First-principles data

Q: What does HSE06 give for a (101)-oriented film of TaIr (about 11 Å thick ({210} on the underlying cubic axes), with Pd for the outermost Ir)?
A: The workfunction is 4.5 eV.